Simulation summary

r2SCAN on HSE06 geometries gives the lutetium-tin pair (Lu_Hf–Sn_Hf) in baddeleyite-type hafnium dioxide (charge 0, spin 1/2, about C1 symmetry, nucleus: Sn with 6 O at 2.00 to 2.13 Å, part of the defect, 2.68 Å from the atom with the most spin) (remark: the isotropic part lacks core polarization) an a_iso(¹¹⁹Sn) of 91.2 MHz and an A_dip(¹¹⁹Sn) (A∥ = A_iso + 2A_dip) of 5.09 MHz. GGA-PBEsol gives Mo2C (space group Pbcn) (ζ-Fe2N-type structure, axes a < c < b, in shear on (100) along [001], other stresses relaxed) a Cauchy shear stress τ under 17.5% shear deformation of 22.5 GPa and a Cauchy shear stress τ under 21% shear deformation of 21.9 GPa.